First-principles data

Q: What does r2SCAN shifted to the HSE06 gap give for FrCaH3 in No. 221?
A: The refractive index extrapolated to infinite wavelength is 1.82, the clamped-ion dielectric permittivity ε(∞) is 3.31, the refractive index at 589 nm is 1.87, the Abbe no. is 21, the direct optical absorption onset E_onset at 1 μm⁻¹ is 3.98 eV and the calculated excess of the optical onset over the energy gap is 0.00 eV.

Q: What does DFT-r2SCAN give for Ti2InGa in No. 123?
A: The mean imaginary dielectric constant ε₂ due to interband transitions at wavelengths of 800 to 2500 nm is 21.

Task: estimate the r2SCAN shifted to the HSE06 gap result for LiPbScO4 in No. 74.
Answer: calculated excess of the optical onset over the energy gap 0.32 eV, direct optical absorption onset E_onset at 10 μm⁻¹ 3.96 eV, α_dir(589 nm) 0.00 per μm and limiting efficiency of a 0.5-micrometre-thick solar cell based on the direct absorption spectrum 5.7 %

Task: estimate the r2SCAN+rVV10 result for C10H22O2Sn in P-1.
Answer: calculated minimum direct energy gap 3.73 eV and calculated fundamental gap including spin–orbit effects 3.71 eV